Simulation summary

a free-standing (010) film of 2 cation layers cut from antipolar orthorhombic (Pbca) HfO2 (indexed on a 10.0 × 5.2 × 5.0 Å cell, bare) was studied in r2SCAN on r2SCAN+rVV10 geometries (remark: not checked against measurements; the film left that phase as it relaxed, and what it became depends on the search), where its surface excess energy per unit area relative to the parent crystal, averaged over both sides equals 1.465 J/m^2, its excess energy over the monoclinic bulk crystal (space group P21/c) equals 1193.6 meV per cation and its abs. face-to-face vacuum-level offset equals 0.00 eV.

Within LDA on r2SCAN+rVV10 geometries, an isolated slab with 6 metal-atom layers built from bulk non-polar Pbcn ZrO$_2$ in the (010) orientation (indexed on a 5.0 × 5.6 × 5.2 Å cell, bare) (remark: not checked against measurements; the Pbcn crystal isn't quite a minimum; the film left that phase as it relaxed, and what it became depends on the search) is found to have a surface excess energy per unit area relative to the parent crystal, averaged over both sides of 1.220 J/m^2, an excess energy over the monoclinic bulk crystal (space group P21/c) of 529.0 meV per cation and an abs. face-to-face vacuum-level offset of 0.00 eV.

a free-standing (110) film of 3 cation layers cut from tetragonal (P42/nmc) Hf0.5Zr0.5O2 (indexed on a 3.6 × 3.6 × 5.2 Å cell, Hf and Zr in alternate planes, bare) was studied in HSE06 on r2SCAN+rVV10 geometries (remark: not checked against measurements; the film left that phase as it relaxed, and what it became depends on the search), where its surface excess energy per unit area relative to the parent crystal, averaged over both sides equals 1.194 J/m^2, its excess energy over the monoclinic bulk crystal (space group P21/c) equals 776.5 meV per cation and its abs. face-to-face vacuum-level offset equals 0.01 eV.